First-principles data

Within ωB97X-D3(BJ), gaseous Hf(CH2Ph)Cl3⁺ (doublet, rearranged, cation of: (benzyl)trichlorohafnium) is found to have a shortest Hf–Cl interatomic distance of 2.303 Å. Within ωB97X-D3(BJ), gaseous HfCl3(O2CH)⁻ (doublet, anion of: trichloro(formato)hafnium) is found to have a shortest central atom–ligand distance d(Hf–Cl) of 2.416 Å, a largest Hf–Cl separation between centre and ligand of 2.440 Å, a shortest central atom–ligand distance d(Hf–O) of 2.281 Å, a largest Hf–O separation between centre and ligand of 2.294 Å, a smallest Cl–Hf–Cl bond angle of 93 ° and a largest chlorine–hafnium–chlorine bond angle of 174 °. Within ωB97X-D3(BJ), gaseous HfCl3(NH3)⁻ (singlet, anion of: amminetrichlorohafnium) is found to have a shortest central atom–ligand distance d(Hf–Cl) of 2.406 Å, a largest Hf–Cl separation between centre and ligand of 2.445 Å, a d(Hf–N) of 2.348 Å, a smallest Cl–Hf–Cl bond angle of 101 °, a largest chlorine–hafnium–chlorine bond angle of 157 ° and a smallest angle between Hf–Cl and Hf–N bonds at the same Hf atom of 79 °.